First-principles data

| formula | space group | system | functional | remark | result |
|---|---|---|---|---|---|
| monoclinic P21/c Hf$_{0.5}$Zr$_{0.5}$O$_2$ with 6.25% cation-site Er doping and 1.56% of O sites vacant for charge compensation | - | fully relaxed Hf$_{15}$Zr$_{15}$Er$_2$O$_{63}$ supercell, one special quasi-random structure | HSE | not checked against measurements; 4f levels left out | calculated band gap (counting any defect levels) 5.31 eV |
| rutile TiO2 with 1 Ba for Ti and 2 interstitial H in 16 formula units | - | lowest arrangement found, stress-free, space group P1, the ideal rutile cell's axes a ≤ b, single domain at 0 K and fixed strain | r2SCAN+rVV10 with PBEsol's Born charges and ε∞ | this method missed its lab check; the rutile cell is partly reconstructed; the rutile cell can't hold a distortion that may lower it; the cell is polar, so this may be a frozen ferroelectric's response; undoped rutile TiO2 comes out much too soft | permittivity between fields of ±1 MV/cm (along c) 111; polarization induced by 1 MV/cm (along c, in the stiffer sense) 9.64 μC/cm²; energy density stored at 1 MV/cm (along c, in the stiffer sense) 4.79 J/cm³; polarization induced by 1 MV/cm (along c, in the softer sense) 9.85 μC/cm²; energy density stored at 1 MV/cm (along c, in the softer sense) 4.92 J/cm³ |
| c-BN | - | substitutional Sb on the B site (Sb$_{\mathrm{B}}$), q = +1, 1 unpaired spin, defect density 1e20 cm⁻³, without phonon-carrier scattering | r2SCAN + T-matrix and Boltzmann transport | this method missed its lab check on dopants that give free carriers; the defect's scattering is probably a little low; leaves out scattering by the defect's spin or reorientation | reduction of the lattice thermal conductivity at 300 K 68 %; added thermal resistivity at 300 K 2.6 m K/kW |
| Si$_{0.5}$Ge$_{0.5}$(100)-2×1 with one H per dimer atom, post-replacement of 4.9 H/nm² with Br | - | reaction H(surface) + HBr(g) → Br(surface) + H2(g), 1.23 nm² slab cell | RPBE//r2SCAN+rVV10 | r2SCAN+rVV10 missed its lab check on metals; one random arrangement of the alloy | mean reaction energy (from zero up to this coverage) -0.62 eV; mean reaction energy (from 3.3 per nm² up to this coverage) -0.47 eV |
| orthorhombic Hf$_{0.5}$Zr$_{0.5}$O$_2$ MIM structure with W(001) electrodes | - | W atom (bonded to 1 O at 2.25 Å, 8 W at 2.60 to 3.35 Å and 1 Hf at 3.37 Å; in the electrode's outer plane that the polarization points towards) in a stack | LAK ΔSCF on r2SCAN geometries | atoms' shifts narrowly missed their lab check; one small model of the interface | core-level W 4f7/2 binding energy (from the Fermi level, calibrated to one measured line) 30.70 eV; core-level W 4f binding-energy shift (relative to the mean line inside the electrode) -0.31 eV |
| ZnInGaO$_4$ | R3m, #160 | substitutional Pt on the In site (Pt$_{\mathrm{In}}$) | r²SCAN | - | distance from the Pt atom to its nearest neighbour, O (charge +1) 2.05 Å; displacement of the Pt atom from the lattice site (charge +1) 0.01 Å; distance from the Pt atom to its nearest neighbour, O (charge 0) 2.07 Å; displacement of the Pt atom from the lattice site (charge 0) 0.01 Å |
| hcp-Ru STGB (11$\bar{2}$1)[1$\bar{1}$00] with H solute | - | solute at its minimum-energy site, area per solute 0.84 nm² | r²SCAN | - | shortest H-Ru distance from the solute 1.86 Å; Bader charge of the H solute -0.22 e; Voronoi volume of the H solute 7.4 Å³ |
| O absorbed interstitially just beneath the IrAl(110) surface with Al/Ir termination | - | least strongly bound atom of the O adlayer (9.8 nm⁻², 5 per cell), lowest-energy site at a depth of 2.15 to 4.3 Å, other adatoms remaining on the surface | RPBE on rescaled rev-vdW-DF2 geometries | the same calculation in rev-vdW-DF2 missed its lab check on pure metals; a whole plane shifted sideways, so it may depend on the slab's size; metastable, as a structure with a displaced host atom lies lower | energy relative to O on the surface 3.45 eV |